r2SCAN on HSE06 geometries run on anatase TiO2 [I41/amd], N on O's site next to Y on Ti's site, charge +1, spin 1/2, about Cs symmetry, nucleus: O with 3 Ti at 1.91 to 1.99 Å, 2.7 Å from the atom with the most spin, mean of 2 alike (remark: in a test radical the isotropic part was over 25% off the all-electron value) finished: isotropic ¹⁷O hyperfine constant A_iso = -5.85 MHz, A_dip(¹⁷O) (A∥ = A_iso + 2A_dip) = -3.10 MHz
HSE06 run on alpha-Al2O3 [R-3c, no. 167], zinc substituting for aluminum adjacent to yttrium substituting for aluminum, charge +1, spin 1, about C1 symmetry, nucleus: O with 3 Al at 1.89 to 2.11 Å, with the most spin finished: isotropic ¹⁷O hyperfine constant A_iso = -24.9 MHz, A_dip(¹⁷O) (A∥ = A_iso + 2A_dip) = -57.6 MHz, nuclear quadrupole coupling constant of ¹⁷O = -12.2 MHz, η_EFG = 0.26, integrated spin magnetization in the atom's Voronoi volume = 0.737 electrons, atomic s spin population ρ_s (PAW sphere) = 0.012 electrons
PBEsol on HSE06 geometries run on monoclinic ZrO2 [P21/c], Ga on Zr's site next to Ti on Zr's site, charge 0, spin 1/2, about C1 symmetry, nucleus: O with 1 Ti at 1.96 Å and 1 Zr at 2.15 Å, with the most spin (remark: a lower, rearranged state exists) finished: isotropic ¹⁷O hyperfine constant A_iso = -27.2 MHz, A_dip(¹⁷O) (A∥ = A_iso + 2A_dip) = -96.5 MHz, nuclear quadrupole coupling constant of ¹⁷O = -9.90 MHz, integrated spin magnetization in the atom's Voronoi volume = 0.645 electrons
PBEsol on HSE06 geometries run on rock-salt MgO, hafnium substituting for magnesium, charge +1, spin 1/2, about D4h symmetry, nucleus: O with 5 Mg at 2.07 to 2.14 Å and 1 Hf at 2.17 Å, 2.17 Å from the atom with the most spin, mean of 4 alike (remark: not a gapped ground state in this method) finished: isotropic ¹⁷O hyperfine constant A_iso = -11.7 MHz, A_dip(¹⁷O) (A∥ = A_iso + 2A_dip) = -5.42 MHz, nuclear quadrupole coupling constant of ¹⁷O = 0.69 MHz, integrated spin magnetization in the atom's Voronoi volume = 0.052 electrons
r2SCAN on HSE06 geometries run on beta-Ga2O3 [C2/m], Fe on Ga's site next to N on O's site, charge +1, spin 5/2, on the Ga site with 6 O at a mean 2.00 Å and the O site with 3 Ga at a mean 1.87 Å, about Cs symmetry, nucleus: O with 3 Ga at 1.87 to 2.09 Å and 1 Fe at 2.01 Å, 2.01 Å from the atom with the most spin (remark: in a test radical the isotropic part was over 25% off the all-electron value) finished: isotropic ¹⁷O hyperfine constant A_iso = -12.2 MHz, A_dip(¹⁷O) (A∥ = A_iso + 2A_dip) = -3.41 MHz
PBEsol on HSE06 geometries run on α-quartz GeO2 [P3121, no. 152], yttrium substituting for germanium adjacent to fluorine substituting for oxygen, charge +1, spin 1/2, about C1 symmetry, nucleus: O with 1 Ge at 1.80 Å and 1 Y at 2.63 Å, with the most spin finished: isotropic ¹⁷O hyperfine constant A_iso = -22.6 MHz, A_dip(¹⁷O) (A∥ = A_iso + 2A_dip) = -112 MHz, nuclear quadrupole coupling constant of ¹⁷O = -10.9 MHz, integrated spin magnetization in the atom's Voronoi volume = 0.779 electrons
HSE06 run on hafnon (HfO4Si), titanium substituting for hafnium adjacent to aluminum substituting for silicon, charge 0, spin 1/2, about Cs symmetry, nucleus: O with 1 Si at 1.63 Å and 2 Hf at 2.11 to 2.29 Å, 2.85 Å from the atom with the most spin, mean of 2 alike finished: isotropic ¹⁷O hyperfine constant A_iso = -3.22 MHz, A_dip(¹⁷O) (A∥ = A_iso + 2A_dip) = -3.65 MHz, integrated spin magnetization in the atom's Voronoi volume = 0.018 electrons, atomic s spin population ρ_s (PAW sphere) = 0.001 electrons, site-projected net spin of p character (PAW sphere) = 0.017 electrons
HSE06 run on hexagonal La2O3, cobalt substituting for lanthanum, charge +3, spin 5/2, about Cs symmetry, nucleus: O with 1 Co at 1.80 Å and 3 La at 2.59 to 2.75 Å, 1.8 Å from the atom with the most spin, mean of 2 alike (remark: a lower, rearranged state exists) finished: isotropic ¹⁷O hyperfine constant A_iso = -14.1 MHz, A_dip(¹⁷O) (A∥ = A_iso + 2A_dip) = 2.34 MHz, nuclear quadrupole coupling constant of ¹⁷O = 2.10 MHz, η_EFG = 0.85, integrated spin magnetization in the atom's Voronoi volume = 0.437 electrons, atomic s spin population ρ_s (PAW sphere) = 0.011 electrons